- Cu2ZnGeTeS3 [Cm], share: 35: HSE06 with 35% exact exchange Eg (HSE06, α = 35%) 1.58 eV